crystal; symmetry; system; functional; remark; result
Ta-Pb compound Ta₃Pb; #223; Nb-for-Ta substitution (Nb_Ta), 16.7% Nb substitution; revTPSS; doubtful; DOS near E_F (about ±0.4 eV) 0.898 states/eV per atom
Ir-Cu-Al compound IrCu₃Al₈; #21; Zn-for-Al substitution (Zn_Al) (next to 11 Al, 2 Cu and 2 Ir), 12.5% Zn substitution; DFT-PBEsol; -; DOS near E_F (about ±0.4 eV) 0.384 states/eV per atom
Sr₂TiNbO₆ (strontium titanium niobium oxide); #87; Ba-for-Sr substitution (Ba_Sr), substitution level 1/6; DFT-r2SCAN; -; DOS near E_F (about ±0.4 eV) 0.218 states/eV per atom
La₂Ru₆InSi₃ (lanthanum ruthenium indium silicide); #25; Y-for-La substitution (Y_La) (next to 2 In, 2 La, 12 Ru and 4 Si), substitution level 1/4; vdW-DF-C09; -; DOS near E_F (about ±0.4 eV) 0.847 states/eV per atom
Y₂AuCuSb₄ (yttrium gold copper antimonide); #115; neutral antisite Cu on the Y sublattice (Cu_Y), 32-atom supercell; PW91; -; DOS near E_F (about ±0.4 eV) 0.342 states/eV per atom
Mn-Fe-Co-Ni compound MnFe₂Co₄Ni₅; #47; -; DFT (LDA); -; "DOS near E_F (about ±0.4 eV) 1.212 states/eV per atom; DOS spin polarization near E_F -6.82 %; largest local magnetic moment (spin contribution) 2.576 μ_B"
ZrSnSe₄ (zirconium tin selenide); #10; Ga-for-Sn substitution (Ga_Sn), (100) biaxial strain ε = -3% ({0001} in hexagonal indices), substitution fraction 1/4; PBE+D3(BJ); doubtful; DOS near E_F (about ±0.4 eV) 0.284 states/eV per atom
CsCl-type ScAg; -; neutral Sc-site vacancy (V_Sc), 32-atom supercell; DFT-PBE; -; DOS near E_F (about ±0.4 eV) 0.965 states/eV per atom